Formula  Space group  Case  Theory  Remark  Result
ZnInGaO4  R3m  Zr at the Zn position (Zr_Zn), modeled as ordered, 1 x 10^20 defects per cm^3 of charge +2, ignoring phonon scattering by free carriers, mean over all directions  PBEsol (partly with r2SCAN force constants) + T-matrix and Boltzmann transport  the same calculation in r2SCAN missed its lab check on dopants that give free carriers; the defect's scattering is probably a little low; the real, disordered material conducts heat much less well  lattice thermal conductivity at 300 K (free paths limited by boundaries to 20 nm) 4.97 W/(m K); lattice thermal conductivity at 300 K (free paths limited by boundaries to 100 nm) 8.58 W/(m K); lattice thermal conductivity at 300 K (free paths limited by boundaries to 1000 nm) 14.5 W/(m K)
beta-Si3N4  P6_3/m  Zn at the Si position (Zn_Si), N_defect = 1e20 cm^-3, charge state -2, free-carrier scattering omitted  PBEsol (partly with r2SCAN force constants) + T-matrix and Boltzmann transport  the same calculation in r2SCAN missed its lab check on dopants that give free carriers; the defect's scattering is probably a little low; may not be converged in the phonon mesh; this method makes the pure crystal's conductivity far too high  lattice thermal conductivity at 300 K (perpendicular to c) 51.3 W/(m K); lattice thermal conductivity at 300 K (along c) 91.0 W/(m K)